With r2SCAN, we obtain for B on N's site next to N on B's site in h-BN (space group P63/mmc) (at the measured lattice, charge 0) (remark: such values missed their lab check) an initial-state ΔBE(N 1s) vs. defect-free crystal (single atom at r = 3.2 Å from defect center) of -0.54 eV.
With r2SCAN, we obtain for the O-Y pair (O(N)–Y(Al)) in wurtzite AlN (charge +1) (remark: such values missed their lab check) an initial-state ΔBE(N 1s) vs. defect-free crystal (single atom at r = 2.7 Å from defect center) of 0.21 eV, an initial-state N 1s core-level binding energy shift relative to the pristine crystal, averaged over 2 atoms at 2.8 Å from the defect center (lower value of 2 inequivalent site types at that distance) of 0.06 eV, an initial-state ΔEB(N 1s) w.r.t. perfect crystal (one atom at r = 2.8 Å from defect center, higher-valued of 2 site types at this r) of 1.11 eV, a ΔEB(N 1s) relative to the perfect crystal (initial state, mean of 2 atoms 3.1 Å from the defect centre) of 0.76 eV, a ΔEB(N 1s) relative to the perfect crystal (initial state, mean of 2 atoms 3.2 Å from the defect centre) of 0.71 eV and a ΔEB(N 1s) relative to the perfect crystal (initial state, mean of 2 atoms 3.5 Å from the defect centre) of 0.55 eV.